First-principles data

| crystal | symmetry | system | theory | remark | DOS within ~0.2 eV of E$_F$ [states/eV per atom] |
|---|---|---|---|---|---|
| hexagonal LiCaGa | P$\bar{6}$m2 | (0001) in-plane biaxial strain of -1.6% | r²SCAN+D4 | doubtful | 0.805 |